Ti2AlN [P6_3/mmc, No. 194], Nb substitutional on Al (Nb_Al)
functional: PBEsol on r2SCAN geometries
remark: not checked against measurements
solution energy (against bulk Nb and bulk Al): 1.30 eV

InP(110) + 2.7 Cl/nm² (adsorbed on the bare surface), 1.47 nm² cell
functional: r2SCAN+rVV10
remark: a rebuilt layer, which a real surface needn't reach
number of broken back bonds in the cell: 4

amorphous oxide with a metal composition of In:Ga:Zn = 1:1:4, Zn atom (neighbours O at 1.88, 1.92, 1.97 and 2.10 Å; nearest metal Zn at 2.70 Å; 6.42 Å from the defect) at an O vacancy holding one H (charge 0; as H on metal; the missing O was bonded to 1 In and 2 Zn; nearest metals Zn at 1.6 Å, In at 2.1 Å, In at 2.5 Å, Ga at 3.0 Å and Zn at 3.0 Å)
functional: r2SCAN
remark: a learned potential made the glass; this form is never the stable one in HSE06
net s spin on the atom (in its PAW sphere): 0.002 electrons
net p spin on the atom (in its PAW sphere): 0.002 electrons
net d spin on the atom (in its PAW sphere): 0.002 electrons

gallium zinc oxide (amorphous, 1 Ga per 1 Zn), Zn atom (bonded to 4 O; 3.50 Å from the defect) at an O vacancy holding two H (charge 0; as two H on metals; the missing O was bonded to 2 Ga and 1 Zn; nearest metals Ga at 1.8 Å, Ga at 1.9 Å, Zn at 2.4 Å, Zn at 2.6 Å and Ga at 3.4 Å)
functional: LAK on r2SCAN geometries
remark: such values missed their lab check; a learned potential made the glass; includes a lasting rearrangement of the glass
quadrupole coupling C_Q of ⁶⁷Zn: 14.3 MHz

surface obtained by adding 28.6 H atoms per nm² to bare Mo(110), recoil ejection of MoH2 from the surface, kick along the outward normal to the group MoH2 as a whole, which has 6 Mo-Mo and 5 Mo-H bonds to the surface and whose Mo lies 1.59 Å below the highest atom, 0.84 nm² cell at 0 K, one trajectory after a recoil of 6.639 eV, the departing fragment being the kicked atoms with any ligands that hung on them, less any that have broken away
functional: r2SCAN molecular dynamics
kinetic energy of the departing fragment along the normal (at 193.99 fs): 0.53 eV

HCOOH(ads) → HCOO(ads) + H(ads) on Me-amd-precovered (2.5 nm⁻²) Ir(111), 1.61 nm² cell, Me-amd: N,N'-dimethylacetamidinate
functional: optB88-vdW//rev-vdW-DF2
remark: the same calculation in rev-vdW-DF2 missed its lab check on clean surfaces' barriers; the barrier may be too high, as the path starts above the reactants' lowest state; any barrier to entering the layer is left out
energy of the transition state relative to the gas-phase reactant: -0.54 eV

gaseous PtCl(tmeda), name: chloro(tetramethylethylenediamine)platinum
functional: ωB97M-V//ωB97X-D3(BJ)
remark: not checked against measurements
adiabatic electron affinity (the anion is rearranged): 0.94 eV

amorphous Ga-Zn oxide (Ga:Zn = 2:1), Zn atom (bonded to 4 O at 1.85 to 2.00 Å), defect-free, quenched sample 4
functional: r2SCAN
remark: such values missed their lab check; a learned potential made the glass
quadrupole coupling C_Q of ⁶⁷Zn: -16.7 MHz
field-gradient asymmetry η: 0.63

amorphous SiO2 surface model (OH coverage = 4.1 nm⁻²), band of the C-H stretch of CH bonded to two C and Hf (5 modes per cell) at the reacting site before the step O-H* + (O)2Hf(C5H5)(NMe2)* → (O)3Hf(C5H5)* + HNMe2 (earlier: HfCp(NMe2)3 binds at O-H and loses NMe2 as HNMe2, then the grafted group loses NMe2 as HNMe2 to another O-H), 1.5 nm² cell
functional: rev-vdW-DF2
remark: such values missed their lab check in r2SCAN+rVV10; one small patch, and a learned potential made the glass
harmonic wavenumber (intensity-weighted mean): 3136 cm-1

orthorhombic strontium bismuth tantalum oxide [Cmc2_1, No. 36], C substitutional on Bi (C_Bi)
functional: r2SCAN with HSE06 band edges
remark: a charge may not be stable; the host's gap is unsure; this method missed its lab check
transition level above valence band (+1/-1): 3.76 eV
transition level below conduction band (+1/-1): 0.01 eV

Ni(PF3)* dissociation to Ni* + PF3* over Al-terminated NiAl(100)
functional: optB88-vdW//rev-vdW-DF2
remark: this method puts whole depositions too far uphill
reaction energy (each species adsorbed separately): -0.62 eV

bixbyite yttrium sesquioxide, complex of a N substitutional on O and an Y monovacancy (N_O–V_Y), charge -3, spin 1/2, on the Y site with 6 O at a mean 2.28 Å, about C1 symmetry, nucleus: O with 4 Y at 2.22 to 2.38 Å, 2.89 Å from the atom with the most spin
functional: HSE06
net p spin on the atom (in its PAW sphere): 0.015 electrons

non-passivated silicon(111)-(2×2) bearing adatoms and rest atoms, etch step CCl4(g) → CCl3 (on 1 Si) + Cl (on 1 Si) (CCl4 breaking its C-Cl bond), 1.54 nm² cell
functional: transition-state theory on HSE06-D3(BJ)//r2SCAN+rVV10
remark: not checked against measurements
log10 of the rate of crossing the barrier in s⁻¹ (from the gas at 1 Torr, per free site, 250 °C): 4.1
log10 of the rate of crossing the barrier in s⁻¹ (from the gas at 1 Torr, per free site, 600 °C): 3.4
log10 of the rate constant of crossing the barrier in s⁻¹ (from the adsorbed state, 25 °C): 5.4
log10 of the rate constant of crossing the barrier in s⁻¹ (from the adsorbed state, 250 °C): 8.4
log10 of the rate constant of crossing the barrier in s⁻¹ (from the adsorbed state, 600 °C): 10.1

monoclinic ZrO2 [P21/c], Be on Zr's site, charge -1, spin 1/2, about C1 symmetry, nucleus: O with 3 Zr at 2.10 to 2.20 Å and 1 O at 2.19 Å, 2.19 Å from the atom with the most spin
functional: HSE06
remark: this charge is never the stable one
isotropic ¹⁷O hyperfine coupling a: -55.6 MHz
axial ¹⁷O hyperfine coupling b (A∥ = a + 2b): -52.4 MHz
quadrupole coupling eQVzz/h of ¹⁷O: -5.65 MHz
field-gradient asymmetry η: 0.40
net spin on the atom (in its Voronoi cell): 0.324 electrons
net s spin on the atom (in its PAW sphere): 0.009 electrons

hydroxylated alpha-Al2O3 (0001) carrying 15.3 × 10¹⁴ bridging OH/cm², band of the antisymmetric C-H stretch of CH3 bonded to N (the lower in wavenumber of 2 such; 2 modes per cell) at the reacting site before the step O-H* + O-SiMe2(NMe2)* → (O)2SiMe2* + HNMe2 (earlier: SiMe2(NMe2)2 binds at O-H and loses NMe2 as HNMe2), 1.4 nm² cell
functional: rev-vdW-DF2
mean length of the stretching bonds: 1.109 Å

chlorinated m-HfO2(-111) with 2.3 terminal Cl per nm² plus 6.9 bridging Cl per nm², O atom (bonded to H and C; donating an H bond to Cl) of intact adsorbed HCOOH, coverage 0.76 per nm²
functional: PBEsol ΔSCF on r2SCAN+rVV10 geometries
remark: its lab check passed, but had no case like this
core-level O 1s binding energy (from the vacuum level of the adsorbate-free surface, calibrated to one measured line): 540.03 eV
core-level O 1s binding-energy shift (relative to the substrate's own line): 2.97 eV

bare Pd(111), ordered monolayer of the amine C10H6F17N (R-NH2 → RNH2*, R = 1H,1H,2H,2H-perfluorodecyl), 2.54 molecules per nm², 1 per cell
functional: optB88-vdW on rev-vdW-DF2 geometries
remark: not checked against measurements; r2SCAN+rVV10's magnetism here may be an artefact
reaction energy per molecule (from the uncoated surface and the gas, negative if favourable): -2.23 eV

GaN (gallium mononitride), Ca substitutional on Ga (Ca_Ga), charge +1, spin 1, about Cs symmetry, nucleus: Ga with 4 N at 1.94 to 1.95 Å, 4.68 Å from the atom with the most spin, mean of 2 alike
functional: DD-PBE0 on HSE06 geometries
remark: the sign means little, as η is near 1
quadrupole coupling eQVzz/h of ⁶⁹Ga: 4.85 MHz

grain boundary diffusion of Bi along the Σ5 (310)[001] symmetric tilt grain boundary in fcc Rh
functional: PBEsol
remark: the same calculation in r2SCAN missed its lab check; may depend on the cell's width
activation energy in the easiest direction minus the bulk's: -1.13 eV
activation energy in the easiest direction minus the bulk's, plus the segregation energy: -2.40 eV

amorphous InGaZnO4 surface model (OH coverage = 6.9 nm⁻²), band of the skeletal bend at Si bonded to four O (mixed with the skeletal bend at O bonded to C and Si; the lower in wavenumber of 2 such; 5 modes per cell) at the reacting site after the step O-H* + Si(OEt)4 → O-Si(OEt)3* + EtOH, 1.2 nm² cell
functional: PBEsol
remark: not checked against measurements; one small patch, and a learned potential made the glass; the product may have lower forms; less sure, as it couples to atoms that were held; rough, from few k-points
infrared intensity (per cell, summed over both in-plane directions): 140 km/mol

ZrSiO4 [I41/amd], vacancy of Si, net spin 1 μB at charge -1 and 0 μB at charge -2, in a metastable form at charge -2
functional: r2SCAN + one-dimensional multiphonon theory with HSE06 coupling
remark: one charge is never the lowest (negative U); one vibration describes it poorly; other routes probably dominate; such values missed their lab check badly, and real capture can be far faster
direct multiphonon capture cross-section at 300 K (hole capture at charge -2): 2.1e-17 cm²

HfZrO4 [Pc], N on O's site next to Sr on Hf's site, polar orthorhombic phase, Hf and Zr in alternate (001) planes, charge +2, spin 1/2, on the O site with 2 Hf and 1 Zr at a mean 2.11 Å, about C1 symmetry, nucleus: Zr with 7 O at 2.05 to 2.44 Å, 3.3 Å from the atom with the most spin
functional: r2SCAN on HSE06 geometries
remark: the isotropic part lacks core polarization; in a test radical the isotropic part was over 25% off the all-electron value
axial ⁹¹Zr hyperfine coupling b (A∥ = a + 2b): -2.15 MHz

Sr,Mo-codoped polar orthorhombic HfO2 (Pca2₁) with 6.25% Sr and 6.25% Mo on the cation sites, stress-free, one quasi-random Hf28Sr2Mo2O64 cell, uniform polarization reversal with oxygen crossing the cation planes, through Pbcm
functional: HSE06 on r2SCAN+rVV10 geometries
remark: not checked against measurements
switching barrier: 164.0 meV per formula unit

clean β-Si3N4(10-10) surface, etch step HBr(g) → Br (on 1 Si) + H (on 1 N) (HBr splitting its H-Br bond, starting over Si and N), 1.32 nm² cell
functional: r2SCAN+rVV10
zero-point correction to the activation barrier (from the adsorbed state): -0.05 eV
zero-point correction to the transition-state energy (relative to the separated reactants): 0.00 eV
zero-point correction to the adsorption energy before reaction: 0.05 eV
zero-point correction to the reaction energy (from the separated reactants to the product): 0.17 eV

the reaction Ti(CH3)2Cp2* → Ti(cyclo[CCHCHCHCH])(CH3)2(Cp)* + H* on Si-terminated TiSi(210) (axes b < c < a)
functional: harmonic transition-state theory on r2SCAN+rVV10//rev-vdW-DF2
remark: the same calculation in rev-vdW-DF2 missed its lab check on barriers; an adsorbate's ring lies on the surface, and has nearly left its metal
log10 of the backward rate constant in s⁻¹ (300 °C, per site at unit coverages): -1.7

gallium zinc oxide (amorphous, 1 Ga per 5 Zn), O atom (bonded to 2 Ga and 2 Zn; to 2 Ga and 1 Zn without the defect; 3.85 Å from the defect) at an O vacancy with one H 2.3 Å away (charge -1; as H on metal; the missing O was bonded to 2 Ga and 1 Zn; the metals nearest to the vacant site are Ga at 1.6 Å, Ga at 1.8 Å, Zn at 2.5 Å, Zn at 2.9 Å and Zn at 3.3 Å)
functional: LAK on r2SCAN geometries
remark: such values missed their lab check; a learned potential made the glass; metals trap two of the electrons, and in HSE06 such forms are almost never as stable as charge +1; the sign means little, as η is near 1
quadrupole coupling C_Q of ¹⁷O: 4.39 MHz

amorphous oxide with a metal composition of In:Ga:Zn = 2:3:1, O vacancy with one H 6.0 Å away (charge 0; as H on metal; the missing O was bonded to 1 In and 2 Ga; the metals nearest to the vacant site are In at 2.0 Å, Zn at 2.2 Å, Ga at 2.5 Å, Ga at 3.0 Å and In at 3.1 Å)
functional: HSE06 on r2SCAN geometries
remark: not checked against measurements; a learned potential made the glass; this form is never the stable one in HSE06
standard deviation of the whole ESR pattern from In, Ga and H hyperfine splittings: 471.1 mT
standard deviation of the whole ESR pattern from In, Ga and H hyperfine splittings (without the nucleus that adds most): 23.2 mT
participation ratio of the spin (as a share of a cell of about 170 atoms): 0.033

pristine Al(111), C atom (in C6H7; bonded to H and 2 C, and to Al of the surface; one of 4 alike) of reacted Pt(MeCp)Me3 (split into C3H9Pt (on Al) and C6H7 (on Al)), coverage 0.91 per nm²
functional: PBEsol ΔSCF on r2SCAN+rVV10 geometries
remark: not checked against measurements; other products may be lower
core-level C 1s binding-energy shift (relative to C bonded to H, 2 C and Pt in gaseous Pt(MeCp)Me3, a mean over 4 such atoms, after adding the adsorbate-free surface's work function): -1.20 eV

additional O atom in a-Ni55W45, in one cell, at the highest saddle of the easiest endless path, with nearby atoms Ni 1.85, W 2.04, W 2.05, W 2.07, Ni 2.14, W 2.49 Å away, without zero-point energy
functional: RPBE on rescaled r2SCAN geometries
remark: not checked against measurements; the glass itself settled at a site, which makes this unsure; a most stable site has a host atom moved to another place, and a lower one may have been missed; for H in metallic glasses such barriers are mostly above the measured ones; a learned potential made the glass
activation energy of diffusion: 1.67 eV

gas-phase protolysis Rh(EtCp)(chd) + HBr → Rh(chd)Br + EtCpH, EtCpH: 1-ethylcyclopentadiene, chd: 1,3-cyclohexadiene
functional: PBE0-D3(BJ)//ωB97X-D3(BJ)
remark: the same calculation in ωB97M-V missed its lab check on activation energies; the saddle lies below the separated products
activation enthalpy at 298 K (from separated reactants, singlet path): 44.7 kJ/mol

indium gallium oxide (amorphous, 2 In per 1 Ga), Ga atom (neighbours O at 1.83, 1.83 and 1.84 Å; H at 1.57 Å; nearest metal In at 3.21 Å; 1.58 Å from the defect) at interstitial H (charge -1; as H on metal; nearest metals Ga at 1.6 Å, In at 2.1 Å, In at 2.6 Å, In at 3.2 Å and In at 3.5 Å)
functional: r2SCAN
remark: not checked against measurements; a learned potential made the glass; usually not the lowest form at this charge; without the cell's charged background, about 0.2 eV higher per unit of positive charge; with the core hole its sign may differ
initial-state Ga 1s binding-energy shift (relative to its element's mean in the defect-free film): -0.28 eV
initial-state Ga 1s binding-energy shift (relative to the same atom without the defect): -0.20 eV

amorphous oxide with a metal composition of In:Ga:Zn = 3:2:1, O atom (bonded to 1 Ga and 2 Zn; 3.54 Å from the defect) at interstitial H (charge +1; as a hydroxyl; nearest metals Zn at 2.3 Å, In at 2.4 Å, In at 2.6 Å, In at 2.7 Å and In at 3.5 Å)
functional: r2SCAN
remark: such values missed their lab check; a learned potential made the glass
quadrupole coupling C_Q of ¹⁷O: -4.56 MHz
field-gradient asymmetry η: 0.81